First-principles data

MgF2 (100) (P42/mnm)/CrN (100) (Fm-3m) interface / r2SCAN+rVV10 / work of separation 1.01 J/m² / shortest distance across 2.03 Å / interface dipole -0.34 eV
Fm-3m HoTe(100) on P-3m1 Ta2C(10-10) / r2SCAN+rVV10 / work of separation 2.97 J/m² / shortest distance across 2.37 Å / contact potential -2.09 eV
Fd-3m MgCu2(111) on P-62m CaAgAs(10-10) / r2SCAN+rVV10 (remark: this method failed a lab check: work of separation) / work of separation 2.15 J/m²
MgTe (10-10) (P63mc)/Ca2SnO4 (010) (Pbam) interface / r2SCAN+rVV10 / work of separation 0.87 J/m² / shortest distance across 1.98 Å / interface dipole 1.01 eV